DFT results

tetragonal Hf1 O7 Sr3 Ti1 (space group I4mm, No. 107), -2% biaxial strain in the (110) plane by PBEsol -> volume per atom 13.3 A^3/atom